Calculated properties

Sc4ZrCu5 [P4/mmm], (101) surface, 12.6 Å film by HISS → computed bandgap 0.0 eV